rock-salt AgBr in Fm-3m, +1% biaxial strain in the (111) plane, other dimensions held by GFN1-xTB (tight binding) => effective mass of electrons 0.63 m_0 [expt.: unstrained AgBr (Fm-3m): electron mass 0.29 m_e (weighted average over directions)]
Cd5MgS5Se in P3m1, at 0.5 GPa by r2SCAN meta-GGA => effective mass of electrons 0.18 m_0
ScGe2SbSe5 in P3m1 by DFT-LDA => effective mass of electrons 0.60 m_0
hafnium germanate in P321, at 0.5 GPa by r2SCAN meta-GGA => effective mass of electrons 0.62 m_0
PbSO4 in Pmn21 by DFT (PBEsol) => effective mass of electrons 0.77 m_0
ordered AlTe0.5Se0.5 in R3m by r2SCAN+D3(BJ) (remark: doubtful) => effective mass of electrons 0.42 m_0
GdGa2AlO6 in Cm by DFT (PBE) => effective mass of electrons 0.31 m_0
TiGeSi2O8 in Immm, (100) biaxial strain, ε = -2% by rSCAN (remark: doubtful: the result may have an error that comes from the set-up or the analysis) => effective mass of electrons 1.16 m_0
tetragonal lead titanate in P4mm, -1.6% uniaxial strain parallel to [110] by optB88-vdW (remark: doubtful) => effective mass of electrons 0.82 m_0
CsCu3S2 in P-3m1, -4.5% uniaxial strain along [1-100], other dimensions held by PBE+D3+SOC => effective mass of electrons 0.45 m_0
Sc3TaO7 (scandium tantalum oxide) in C2221, (010) biaxial strain, ε = +1.6% by mBJ => effective mass of electrons 1.69 m_0
ordered Ga0.4Al0.6As in I-4m2 by AM05 => effective mass of electrons 0.07 m_0